Crystal & Symmetry & Functional & Stiffness matrix element C44 [GPa] & ν_VRH & Aggregate compressional wave velocity V_P [km s⁻¹] & Aggregate shear-wave velocity V_S [km s⁻¹] & Elastic-constant Debye temperature T_D [K] \\
\hline
LaNiP & I41md & MACE-MPA-0 (machine-learned potential) & 51.99 & 0.284 & 5.117 & 2.810 & 348.9 \\
Cd6SeTe5 & P-4m2 & Stillinger-Weber (force field) & 24.97 & 0.293 & 3.520 & 1.904 & 197.5 \\
Rh3Al5 & P4mm & PET-OMat-S (machine-learned potential) & 18.86 & 0.357 & 5.265 & 2.486 & 338.2 \\
RbAgPbF6 & P312 & SevenNet-0 (machine-learned potential) & 7.68 & 0.345 & 2.304 & 1.122 & 135.7 \\